DFT results

Crystal  Symmetry  Case  Functional  Result
LiBiHf2O6  Pmc21  -  r²SCAN  magnetic moment 0.00 μB/atom
Ba2LuWO6 (barium lutetium tungsten oxide)  Fm-3m  -  GGA-PBE  formation energy -2.85 eV/atom
K3InP2 (potassium indium phosphide)  Ibam  -  r²SCAN  volume 31.5 Å³/atom
K3Au3Sb2 (potassium gold antimonide)  R-3m  -  r²SCAN+rVV10  density 6.71 g/cm³; energy above competing phases -31 meV/atom; cohesive energy 2.98 eV/atom
K-Mg-Bi compound KMgBi  P4/nmm  -  an optimally tuned hybrid (PBE-based)  tuned share of exact exchange at short range 35.2 %; spread of the Wannier function that it's tuned on 3.80 Å²
CuPdTeSe3  Pc  -  r²SCAN  formation energy -0.20 eV/atom
Ca3Al2Si2 (calcium aluminum silicide)  Immm  -  the RPA on formation and cohesion (on PBEsol's orbitals)  cohesive energy by the RPA 3.24 eV per atom; formation energy by the RPA -0.44 eV per atom
CsKVF7  P21/m  -  r²SCAN+U  formation energy -2.96 eV/atom
Cs2Mn3Te4 (cesium manganese telluride)  Ibam  compare: mixture  PBEsol against the same mixture  energy in PBEsol above the mixture of its competing phases -73 meV per atom
Cs3PuO4(OH)2·3H2O  C2/c  -  r²SCAN+rVV10  theoretical band gap 2.37 eV
N3S4Br  P21/m  -  r²SCAN+D4  density 2.41 g/cm³; energy above competing phases 421 meV/atom
Np2O2Te  I4/mmm  -  GGA-PBE  volume 19.6 Å³/atom